Calculated properties

## CsSrRu4As4 (P4/mmm), (001)-oriented surface, another cut
DFT-r2SCAN results
surface energy: 0.56 J/m²

## LiAl2TaO6 (R3), (10-10)-oriented surface
DFT-r2SCAN results
surface energy: 1.63 J/m²

## BaSrI4 (P212121), (110) surface
r2SCAN+rVV10 results
surface energy: 0.32 J/m²

## Nd8O9Se3 (C2/m), (001) surface
DFT-r2SCAN results
surface energy: 0.56 J/m²

## AlMo3Si2ON8H3 (Cm), (110)-oriented surface
r2SCAN+rVV10 results
remark: may be polar
surface energy: 3.03 J/m²

## Bi2Sn2O7 (P41212), (102)-oriented surface
DFT-r2SCAN results
remark: may be polar
surface energy: 1.11 J/m²

## Y2Ir3Al9 (Cmcm), (010)-oriented surface
DFT-r2SCAN results
surface energy: 1.72 J/m²

## half-Heusler ScRhTe, (210)-oriented surface
r2SCAN+rVV10 results
surface energy: 1.44 J/m²

## TlLa2AlTa2O10 (C2/c), (100)-oriented surface
DFT-r2SCAN results
surface energy: 0.22 J/m²

## Au5In (R32), (0001)-oriented surface
r2SCAN+rVV10 results
surface energy: 1.02 J/m²

## Pb2O3 (P21/c), (10-1)-oriented surface
DFT-r2SCAN results
surface energy: 0.54 J/m²

## Si3P4 (I-42m), (001)-oriented surface
DFT-r2SCAN results
surface energy: 0.78 J/m²

## SiSe2 (I-42d), (100)-oriented surface
DFT-r2SCAN results
surface energy: 0.61 J/m²

## Y2RuIr3 (R-3m), (20-25) surface
DFT-r2SCAN results
surface energy: 2.10 J/m²

## Ba3AgCdS3F3 (Pmm2), (019)-oriented surface
DFT-r2SCAN results
remark: may be polar
surface energy: 0.65 J/m²

## Ti13Se10S16 (P-3m1), (0001)-oriented surface
r2SCAN+rVV10 results
surface energy: 0.18 J/m²